Calculated properties

Lu4 N1 O3 [#221]; SevenNet-l3i5 (machine-learned potential); bulk modulus 212 GPa
ordered Sn0.5Ge0.5Se [#12]; SCAN (remark: doubtful: it includes the strain energy of another functional's geometry); energy relative to the C2/m order -4.171 meV/atom
Al2 Nb2 Ta1 W3 [#5]; revTPSS; calculated band gap 0.00 eV
H3 Li1 O2 [#12], (001) plane strained biaxially by -1.5%; r2SCAN-L; hole mass (harmonic mean over directions) 3.416 m_e